First-principles data

formula & space group & case & experiment & functional & remark & result \\
\hline
orthorhombic Ba$_6$ZrSe$_5$O$_3$ & No. 42 & - & - & r2SCAN+D3(BJ)-ATM & - & average high-frequency dielectric constant 4.696; n$_{avg}$ (long-wavelength limit, mean over directions) 2.167 \\
MgVO2 & C2/m & +2% uniaxial strain along [100] & - & LC-ωPBE & - & volume 9.7 Å³/atom \\
tetragonal Mg$_3$Pt$_2$Au & No. 123 & - & - & revTPSS & - & electronic density of states near the Fermi level (within about 0.2 eV) 0.253 states/eV per atom \\
tetragonal AgGa$_3$As$_2$S$_2$ & No. 115 & - & - & HSE06 & - & calculated bandgap 1.18 eV \\
orthorhombic CGe & No. 25 & - & - & GGA-PBEsol & doubtful & electronic density of states near the Fermi level (within about 0.2 eV) 0.215 states/eV per atom \\
rhombohedral LaAuO$_2$ & No. 166 & at a pressure of 4 GPa & - & HISS & - & calculated bandgap 4.04 eV \\
tetragonal niobium digermanide & No. 139 & at the lattice parameters of WGe$_2$ & unstrained NbGe2 (phase not stated): band gap 0 eV (metallic, no gap) & rSCAN & - & calculated bandgap 0.00 eV \\
hexagonal HfWS$_2$Te$_2$ & No. 187 & - & - & vdW-DF2 & - & lowest zone-center optical phonon frequency (negative if imaginary) 16.39 cm⁻¹ \\